Relaxed structures from a DFT study of interstitial H near the interface of SiO2 on GaN(1-100)

They can include metastable forms and reference structures, such as a clean host or a free molecule. Learned potentials proposed many of the starting structures, and made any amorphous part.

A periodic cell (Ga160H9N160O140Si70, charge -1), relaxed in HSE06:
539
Lattice="12.7344 10.3688 0 -12.7344 10.3688 0 -0.7418 0.9081 25.2844" pbc="T T T"
N -1.842 4.691 0.431
Ga -1.577 13.169 0.372
Ga 1.229 13.217 0.487
N -1.881 15.169 0.451
Ga -1.833 2.724 0.613
N 4.572 4.828 0.63
Ga 1.392 8.018 0.61
N -1.88 9.857 0.643
N -11.271 10.037 0.616
N 1.472 9.99 0.592
N 4.577 15.199 0.631
Ga 1.396 18.412 0.621
Ga 1.41 2.788 0.7
N -5.021 4.604 0.705
N 1.396 4.737 0.683
Ga -1.801 7.918 0.668
Ga -4.99 8.013 0.718
Ga 7.729 8.021 0.716
N 10.854 9.901 0.658
N -5.027 14.984 0.699
N 1.413 15.181 0.702
Ga -1.812 18.311 0.668
Ga -8.176 8.057 0.814
Ga 4.541 8.056 0.82
N -8.107 10.013 0.844
N 4.617 10.006 0.847
Ga -8.121 13.239 0.804
Ga 4.538 13.226 0.782
N -5.025 9.978 0.916
N 7.695 9.991 0.925
Ga -4.945 13.055 0.913
Ga 7.717 13.058 0.945
Ga -0.213 0.235 1.51
Ga -0.252 5.412 1.482
Ga -0.209 10.582 1.499
Ga -0.258 15.807 1.477
N -0.221 2.185 1.586
Ga -3.4 5.353 1.553
Ga 2.972 5.468 1.601
N -3.39 7.295 1.64
N -0.184 7.357 1.602
N -0.207 12.488 1.631
N 2.921 12.628 1.644
Ga -3.404 15.738 1.556
Ga 2.974 15.849 1.607
N -3.405 17.7 1.643
N -0.189 17.766 1.598
Ga -6.57 5.414 1.654
Ga 6.171 5.418 1.651
N -6.575 7.36 1.698
N 2.917 7.402 1.683
N 6.15 7.363 1.698
Ga -9.741 10.647 1.701
Ga -3.359 10.627 1.705
Ga 9.345 10.581 1.734
Ga 2.961 10.69 1.678
N 9.395 12.525 1.734
N -9.742 12.598 1.69
N -3.271 12.553 1.674
N 2.93 17.8 1.683
Ga -6.569 10.643 1.838
Ga 6.135 10.641 1.844
N -6.593 12.58 1.82
N 6.093 12.578 1.825
Ga -0.223 2.819 3.424
N -3.388 4.768 3.427
N -0.23 4.779 3.362
N 2.973 4.802 3.443
Ga -0.201 7.995 3.433
N -0.204 9.946 3.387
Ga -0.221 13.174 3.408
N -3.392 15.149 3.428
N -0.232 15.151 3.357
N 2.975 15.184 3.448
Ga -0.204 18.378 3.432
N -0.206 20.344 3.389
Ga -3.369 2.818 3.526
Ga 2.975 2.849 3.507
Ga -9.79 8.024 3.508
Ga -6.574 7.999 3.527
Ga -3.38 7.979 3.464
Ga 2.937 8.029 3.499
Ga 6.154 7.998 3.529
Ga 9.346 7.973 3.475
N -3.376 9.934 3.512
N 9.351 9.933 3.539
N -9.766 9.983 3.511
N 2.96 9.985 3.491
Ga -3.341 13.186 3.468
Ga 2.944 13.22 3.459
N -6.582 15.17 3.497
N 6.153 15.169 3.499
N -6.58 9.949 3.613
N 6.144 9.949 3.618
Ga -6.568 13.219 3.594
Ga 6.134 13.219 3.598
Ga -1.791 5.416 4.35
Ga 1.355 5.424 4.343
Ga -1.79 15.782 4.344
Ga 1.349 15.791 4.336
N -1.775 2.18 4.417
N 1.361 2.204 4.385
Ga -4.967 5.422 4.39
Ga 4.549 5.442 4.4
N -8.192 7.388 4.432
N -4.968 7.367 4.423
N -1.78 7.362 4.396
N 1.359 7.372 4.421
N 4.535 7.387 4.429
N 7.758 7.367 4.429
Ga -11.379 10.617 4.377
Ga -4.951 10.602 4.442
Ga -1.768 10.593 4.373
Ga 1.35 10.619 4.366
Ga 10.962 10.592 4.388
N -1.775 12.548 4.417
N -4.944 12.559 4.438
N 1.36 12.573 4.392
N 4.522 12.574 4.449
N 7.765 12.556 4.448
Ga -4.964 15.787 4.391
Ga 4.546 15.808 4.404
N -1.779 17.738 4.395
N 1.356 17.749 4.418
Ga -8.186 10.616 4.457
Ga 4.528 10.62 4.45
Ga 7.764 10.597 4.455
N -8.185 12.57 4.455
Ga -1.794 2.828 6.238
Ga 1.365 2.834 6.219
N -4.973 4.785 6.235
N -1.797 4.784 6.206
N 1.365 4.789 6.199
N 4.559 4.795 6.242
Ga -1.779 8.009 6.231
Ga 1.371 8.018 6.249
N -11.365 9.973 6.22
N -1.783 9.961 6.224
N 1.368 9.972 6.215
N 10.951 9.962 6.231
Ga -1.795 13.197 6.229
Ga 1.364 13.204 6.214
N -4.974 15.155 6.237
N -1.798 15.155 6.205
N 1.364 15.162 6.197
N 4.56 15.165 6.245
Ga -1.78 18.374 6.234
Ga 1.371 18.384 6.25
Ga -8.187 8.018 6.267
Ga -4.974 8.012 6.255
Ga 4.543 8.019 6.265
Ga 7.756 8.009 6.259
N -8.185 9.969 6.277
N -4.971 9.963 6.272
N 4.541 9.969 6.273
N 7.757 9.962 6.281
Ga -8.175 13.21 6.268
Ga -4.96 13.199 6.257
Ga 4.544 13.21 6.261
Ga 7.761 13.2 6.267
Ga -0.216 5.426 7.146
Ga 2.952 5.432 7.137
N -9.779 12.564 7.146
Ga -6.569 15.795 7.149
Ga -0.217 15.793 7.144
Ga 2.95 15.8 7.135
Ga 6.164 15.796 7.149
N -0.214 2.191 7.157
Ga -3.378 5.421 7.152
N -6.584 7.378 7.169
N -3.368 7.372 7.158
N -0.199 7.377 7.205
N 2.952 7.384 7.205
N 6.145 7.378 7.17
Ga -9.783 10.609 7.16
Ga -6.578 10.608 7.156
Ga -3.368 10.606 7.152
Ga -0.207 10.606 7.152
Ga 2.945 10.61 7.159
Ga 6.145 10.608 7.157
Ga 9.361 10.604 7.156
N -6.566 12.566 7.162
N -3.377 12.562 7.185
N -0.216 12.561 7.158
N 2.95 12.565 7.151
N 6.157 12.566 7.161
N 9.354 12.561 7.182
Ga -3.378 15.788 7.151
N -3.37 17.742 7.16
N -0.199 17.747 7.206
N 2.953 17.754 7.204
Ga -0.206 20.972 7.158
Ga -0.223 2.835 8.978
N -3.381 4.784 8.998
N -0.22 4.793 8.993
N 2.955 4.794 8.973
Ga -6.589 8.016 9.002
Ga -3.363 8.016 8.984
Ga 6.141 8.016 9.003
N -9.777 9.97 8.992
N -6.587 9.967 8.982
N -3.38 9.972 8.989
N -0.205 9.965 8.99
N 2.955 9.97 8.992
N 6.143 9.966 8.983
N 9.353 9.972 8.991
Ga -9.771 13.205 8.965
Ga -6.565 13.209 8.986
Ga -3.39 13.203 9.017
Ga -0.224 13.204 8.977
Ga 2.959 13.205 8.966
Ga 6.162 13.209 8.986
Ga 9.342 13.202 9.017
N -6.564 15.163 8.994
N -3.381 15.154 8.999
N -0.221 15.162 8.993
N 2.954 15.164 8.973
N 6.171 15.162 8.993
Ga -3.364 18.384 8.985
N -0.204 20.333 8.993
Ga -0.181 8.017 9.053
Ga 2.955 8.025 9.055
Ga -0.18 18.384 9.054
Ga 2.956 18.393 9.055
N -1.801 2.2 9.938
N 1.371 2.178 9.859
Ga -4.966 5.406 9.932
Ga -1.805 5.413 9.948
Ga 4.558 5.44 9.873
Ga 1.371 5.455 9.905
N -4.969 7.359 9.86
N 7.764 7.359 9.86
Ga -11.354 10.581 9.932
Ga -8.181 10.594 9.902
Ga -4.995 10.624 9.869
Ga -1.788 10.609 9.905
Ga 1.378 10.581 9.932
Ga 4.549 10.594 9.904
Ga 7.736 10.624 9.868
Ga 10.946 10.609 9.905
N 1.368 12.547 9.862
N -8.165 12.555 9.865
N -1.8 12.57 9.941
N 4.565 12.555 9.866
N 7.739 12.581 9.948
Ga -4.965 15.775 9.933
Ga -1.804 15.781 9.948
Ga 1.37 15.822 9.905
Ga 4.558 15.809 9.871
N -8.183 7.391 9.978
N -1.781 7.367 9.951
N 4.549 7.39 9.981
N -4.993 12.581 9.952
N -1.781 17.736 9.951
N 1.4 7.399 10.08
N 1.401 17.768 10.079
Ga 1.377 2.871 11.633
Ga -4.961 8.035 11.641
Ga 7.773 8.036 11.641
Ga 1.375 13.24 11.636
N 1.362 4.834 11.716
N 4.562 4.802 11.677
N -8.2 9.959 11.723
N -5.012 9.979 11.669
N -1.786 9.953 11.722
N 4.531 9.959 11.725
N 7.72 9.981 11.669
N 10.949 9.955 11.722
Ga -8.178 13.214 11.663
Ga 4.553 13.215 11.662
N 1.361 15.203 11.717
N 4.562 15.172 11.676
Ga -1.793 2.849 11.772
N -4.947 4.776 11.795
N -1.829 4.797 11.803
Ga -8.158 8.024 11.839
Ga -1.777 8.005 11.77
Ga 4.576 8.024 11.842
N -11.348 9.932 11.757
N 1.384 9.932 11.758
Ga -5.019 13.203 11.811
Ga -1.793 13.218 11.775
Ga 7.713 13.203 11.807
N -4.946 15.146 11.798
N -1.828 15.166 11.803
Ga -1.776 18.375 11.769
Ga 1.41 8.012 12.01
Ga 1.411 18.381 12.009
N -9.783 12.597 12.513
N 2.95 12.596 12.516
N -0.163 2.147 12.607
N -6.483 7.333 12.605
N 6.251 7.333 12.606
N -3.414 7.421 12.646
Ga -3.408 10.582 12.586
Ga 9.325 10.583 12.584
N -3.395 12.515 12.639
N -0.165 12.516 12.615
N 9.338 12.516 12.634
Ga -6.587 15.745 12.649
Ga 6.147 15.745 12.647
N -3.414 17.795 12.645
Ga -0.214 5.368 12.746
Ga 2.985 5.41 12.652
Ga -6.599 10.545 12.66
Ga -0.203 10.546 12.689
Ga 6.134 10.546 12.659
Ga -9.772 10.615 12.71
Ga 2.96 10.615 12.713
N -6.64 12.508 12.726
N 6.092 12.509 12.721
Ga -0.213 15.738 12.747
Ga 2.984 15.778 12.65
Ga -0.202 20.915 12.686
Ga -3.393 5.44 12.81
Ga -3.39 15.814 12.808
N -0.243 7.323 12.905
N -0.242 17.694 12.905
N 3.104 7.367 13.104
N 3.103 17.737 13.098
H -3.366 12.784 13.622
H 9.366 12.787 13.616
O 2.887 14.813 14.15
Si 0.038 2.76 14.237
O -0.188 4.338 14.246
O 2.882 4.444 14.15
Si -6.36 7.965 14.248
Si 6.375 7.967 14.249
Si -3.517 8.181 14.249
O -6.637 9.534 14.181
O 6.097 9.535 14.181
O -3.572 9.773 14.182
O 9.159 9.777 14.181
H -9.846 10.284 14.193
H 2.885 10.283 14.196
Si 0.04 13.132 14.243
Si -9.842 13.229 14.154
Si 2.895 13.23 14.157
O -0.181 14.711 14.248
O -6.751 14.774 14.176
O 5.988 14.775 14.175
Si -3.517 18.554 14.248
O -0.23 9.613 14.263
Si -6.981 13.205 14.33
Si 5.756 13.207 14.324
O -0.224 19.985 14.261
Si -0.587 8.076 14.508
Si -0.585 18.45 14.508
O -3.286 5.04 14.591
O -3.258 15.435 14.591
O 1.508 2.299 14.774
O -8.466 12.719 14.812
O 1.51 12.67 14.779
O 4.273 12.721 14.813
O -7.522 7.078 14.937
O 5.216 7.078 14.94
Si 3.639 7.48 14.883
O -4.905 7.604 14.884
O 7.831 7.606 14.884
O -2.131 7.756 14.932
Si 3.636 17.851 14.875
O -2.129 18.134 14.932
O -1.079 1.925 15.048
O -1.081 12.309 15.061
O 6.665 12.53 15.439
O -6.082 12.533 15.457
O -9.043 8.914 15.673
O 3.697 8.913 15.68
O 2.858 6.447 15.842
O 0.158 7.386 15.754
O 2.848 16.82 15.831
O 0.157 17.762 15.757
Si -3.382 4.714 16.161
Si -3.375 15.107 16.159
O -4.842 4.145 16.522
O -4.84 14.532 16.481
Si -1.37 2.296 16.589
O -2.361 3.536 16.581
Si -1.368 12.691 16.6
O -2.355 13.934 16.594
Si -5.464 13.106 16.828
Si 7.262 13.08 16.829
O 8.246 11.864 17.145
O -4.474 11.897 17.151
O 0.025 2.723 17.262
O -3.115 5.869 17.255
Si -8.838 9.161 17.279
Si 3.898 9.164 17.286
O 0.029 13.12 17.269
O -3.134 16.257 17.266
Si 0.098 7.587 17.373
O -1.956 11.433 17.416
O 10.771 11.403 17.396
Si 0.094 17.959 17.376
Si 2.788 6.415 17.473
Si 2.783 16.784 17.461
O 0.405 9.16 17.576
O -9.942 10.289 17.638
O 2.795 10.295 17.64
O 0.399 19.532 17.587
O 1.246 6.585 17.923
O 1.245 16.958 17.921
O -9.103 7.704 17.951
O 3.626 7.711 17.958
O -7.453 9.629 17.997
O 5.28 9.626 18.016
O 6.288 13.32 18.076
O -6.41 13.378 18.09
O 3.41 15.463 18.137
O 3.424 5.104 18.16
O -1.25 7.288 18.187
Si -3.369 11.472 18.205
Si 9.363 11.462 18.194
O -1.253 17.659 18.188
Si -11.289 9.987 18.483
Si 1.443 9.992 18.476
Si -2.616 6.546 18.627
Si -2.619 16.924 18.638
Si 0.441 2.507 18.806
O -3.712 10.038 18.775
O 9.021 10.048 18.808
Si 0.433 12.882 18.813
O 0.812 11.34 19.044
O 1.659 3.463 19.101
O -3.795 7.527 19.119
O -11.911 11.338 19.059
O 1.651 13.832 19.125
O -3.789 17.91 19.144
Si 3.115 4.026 19.34
O 9.433 12.626 19.315
Si 3.1 14.417 19.344
O -3.312 12.604 19.358
O -8.568 13.184 19.369
O 4.156 13.212 19.409
Si -6.984 12.948 19.527
Si 5.735 12.938 19.534
Si 5.62 9.849 19.614
Si -7.102 9.866 19.59
O 1.842 9.02 19.674
O 1.856 19.377 19.674
O -0.767 2.947 19.76
Si -4.179 8.918 19.821
O -6.673 11.402 19.81
O -0.779 13.306 19.766
O -2.303 5.623 19.943
Si 8.555 8.925 19.851
O 6.015 11.393 19.852
O -2.301 16 19.949
O -5.793 8.996 20.029
O 6.94 9 20.054
Si -2.124 2.403 20.42
O 4.307 9.548 20.534
O -8.419 9.604 20.514
Si -2.126 12.77 20.454
O 6.407 13.786 20.743
O 3.141 4.659 20.814
Si 2.914 8.747 20.829
Si -9.805 8.804 20.844
O -6.352 13.786 20.763
O 3.106 15.101 20.793
O 3.325 7.206 20.856
O 10.905 11.285 20.936
O 3.359 17.644 20.938
O -1.822 11.288 20.986
O -4.565 5.327 21.164
O 5.483 5.815 21.241
O -3.306 9.112 21.182
O 9.425 9.125 21.216
O -4.568 15.691 21.151
O 5.482 16.178 21.227
Si -2.965 5.086 21.332
Si -2.966 15.471 21.343
O -2.63 3.505 21.476
Si 3.884 5.881 21.526
O -2.619 13.894 21.492
Si 3.887 16.275 21.537
Si -6.035 15.155 21.561
Si 6.697 15.153 21.552
O -0.685 8.956 21.771
Si -2.015 9.901 21.792
O -0.674 19.373 21.785
Si -2.016 20.3 21.797
O 2.046 9.051 22.142
O -10.675 9.179 22.139
O -2.384 5.755 22.72
O -2.413 16.176 22.722
Si 0.575 9.227 22.796
Si 0.585 19.676 22.799
O 3.469 5.816 23.098
O 0.342 10.813 23.119
O -12.418 10.89 23.125
O 3.486 16.169 23.109
O 6.706 15.041 23.172
O -6.009 15.055 23.181
O -2.222 10.372 23.31
O 10.535 10.472 23.297
O -4.56 10.95 23.828
O 2.688 11.117 23.833
O -7.324 11.039 23.902
O 5.452 11.043 23.906
O 8.221 11.031 23.852
O -10.11 11.248 23.869
O -4.478 17.014 23.95
O -4.459 6.588 23.954
Si -2.856 6.449 24.119
O -7.103 6.806 24.129
O 5.619 6.815 24.124
Si -2.87 16.886 24.123
O 0.538 8.373 24.161
O 0.561 18.819 24.16
Si -5.834 5.846 24.261
Si -3.03 11.338 24.284
Si 9.748 11.414 24.302
Si 1.168 11.573 24.252
Si -11.638 11.659 24.281
O -2.779 12.899 24.316
O 1.02 13.14 24.326
Si -5.832 16.24 24.262
O -2.651 2.609 24.379
O 0.789 2.852 24.38
Si 4.033 6.621 24.373
O -2.292 7.901 24.392
Si 4.041 16.988 24.378
O -2.319 18.357 24.355
O -9.245 8.1 24.53
O 3.473 8.095 24.54
H -5.707 8.695 24.494
H 7.013 8.736 24.486
Si 4.046 11.626 24.509
Si -8.707 11.661 24.517
O 4.079 13.218 24.541
O -8.673 13.254 24.544
Si -5.885 11.504 24.55
Si 6.869 11.529 24.566
O -5.819 13.075 24.645
O 6.963 13.102 24.666
H -0.928 14.579 24.695
H 0.684 5.984 25.004
H 0.674 16.452 25.031
